We ran HSE06 hybrid DFT on a chromium dopant on an indium site (CrIn) in ZB InP and found that its Cr–P nearest-neighbour bond length for charge +1 is 2.36 Å, its displacement of Cr from the lattice site in charge state +1 is 0.07 Å, its Cr–P nearest-neighbour bond length for charge 0 is 2.40 Å, its displacement of Cr from the lattice site in charge state 0 is 0.05 Å, its Cr–P nearest-neighbour bond length for charge -1 is 2.42 Å and its displacement of Cr from the lattice site in charge state -1 is 0.03 Å.
When the reaction Al(CH3)3(g) → Al(CH3)2* + CH3* (dissociative adsorption) at the two atoms of one dimer (bare Si and bare Si) on otherwise Cl-passivated Si(001)-(2 × 1) surface (simulation cell of area 2.36 nm²) is calculated with rev-vdW-DF2//r2SCAN+rVV10 (remark: not checked against measurements), the relative energy of the product (non-interacting reactants taken as zero) is -2.75 eV.
We ran r2SCAN meta-GGA on SiO2 (P3121) (α-quartz structure, in shear on (01-11) along [-12-1-3], other stresses relaxed) (remark: the indices depend on the axes' setting, which may be turned 180° about c from the usual one) and found that its ΔV/V0 at shear strain γ = 21% is -1.5 %, its ΔV/V0 at shear strain γ = 24.5% is -2.6 %, its ΔV/V0 at shear strain γ = 28% is -3.5 %, its ΔV/V0 at shear strain γ = 31.5% is -4.3 %, its ΔV/V0 at shear strain γ = 35% is -5.1 % and its ΔV/V0 at shear strain γ = 38.5% is -5.7 %.
When an O atom (bonded to 1 In and 2 Ga; 2.59 Å from the defect) at interstitial H (charge +1; as a hydroxyl; nearest metals Ga at 2.4 Å, In at 2.7 Å, Ga at 2.8 Å, In at 2.8 Å and In at 2.8 Å) in amorphous phase of In-Ga-Zn-O with 4:2:3 cation stoichiometry is calculated with r2SCAN meta-GGA (remark: not checked against measurements; a learned potential made the glass; without the cell's charged background, about 0.2 eV higher per unit of positive charge; with the core hole its sign may differ), the initial-state O 1s core-level binding energy shift relative to the O average in the defect-free film is 0.42 eV and the defect-induced initial-state shift in the O 1s binding energy of the same atom is 0.09 eV.